[DFT-HSE06] ZnO (space group P3m1): theoretical E_g (direct) = 2.457 eV; vs experiment: ZnO (wurtzite, P63mc): band gap 3.37 eV (bulk)
[DFT-HSE06] La₃LuO₆ (space group P3m1), +3.6% uniaxial strain along [0001]: theoretical energy gap = 5.3 eV
[WC] Al3P2Sb (space group I-4m2): theoretical E_g (direct) = 1.138 eV
[DFT-r2SCAN] Pt₂Cu₅Ni (space group I4/mmm): N(E) within ~0.4 eV of E_F = 0.792 states/eV per atom, maximum phonon frequency at Γ (simulation cell) = 255.9 cm-1, mixing energy relative to PtNi₃ and PtCu₃ in the Pm-3m structure = 33.89 meV per atom